Computed values

Q: What does LAK on r2SCAN geometries give for a Ga atom (bonded to 4 O at 1.78 to 1.85 Å) in amorphous Ga-Zn oxide (Ga:Zn = 5:1) (defect-free, quenched sample 4) (remark: such values missed their lab check; a learned potential made the glass)?
A: The ⁷¹Ga quadrupolar coupling constant C_Q is -13.1 MHz.